Simulation summary

Calculations on an O vacancy near the interface of orthorhombic Hf0.5Zr0.5O2(100) on amorphous SiO2 (1.8 Å into the orthorhombic Hf0.5Zr0.5O2 from interface 1) with HISS (remark: one site in one model; shallow levels aren't counted; the defect moves or rebonds away from this site) yield a q_stable at EF = E_VBM of orthorhombic Hf0.5Zr0.5O2 of 2 e and a lowest-energy charge state with the Fermi level at the conduction-band minimum of orthorhombic Hf0.5Zr0.5O2 of -2 e.

Calculations on interstitial oxygen close to the interface of o-Hf0.5Zr0.5O2(100) with amorphous Al2O3 (0.6 Å into the orthorhombic Hf0.5Zr0.5O2 from interface 1, bonded to 1 Hf + 1 O + 1 Zr at charge 0, bonded to 2 Al + 1 Hf + 1 Zr at charge -2) with r2SCAN meta-GGA (remark: one site in one model; shallow levels aren't counted; the defect moves or rebonds away from this site; its depth differs with its charge) yield a q_stable at EF = E_VBM of orthorhombic Hf0.5Zr0.5O2 of 0.00 e and a lowest-energy charge state with the Fermi level at the conduction-band minimum of orthorhombic Hf0.5Zr0.5O2 of -2 e.